Calculated properties

HSE06 ΔSCF on r²SCAN+rVV10 geometries run on CH3-terminated α-cristobalite SiO2(101) (4.9 Si-CH3/nm²), surface C atom (bonded to 3 H, and to N of the adsorbate; 1.1 Å above the adsorbate-free surface's top heavy atom) beside reacted NF3 (split into CH3F2N (with CH3 from the slab, with no bond to the surface) and F (on Si)), adsorbed at a surface density of 0.61 × 10¹⁴ per cm² (remark: its lab check passed, but had no case like this; other products may be lower) finished: core-level C 1s binding energy (from the vacuum level of the adsorbate-free surface, calibrated to one measured line) = 291.31 eV